Computed values

crystal, case, functional, remark, core-level S 2p3/2 binding-energy shift (relative to S bonded to 2 C in gaseous thiophene) [eV]
p(2×2) asymmetric-dimer reconstruction of clean Ge(100), "S atom (bonded to 2 C) of intact adsorbed thiophene, at a coverage of 0.78/nm²", HSE06 ΔSCF on r2SCAN+rVV10 geometries, "not checked against measurements; less sure, as electrons probably drifted into a level that the hole pulls down", -2.41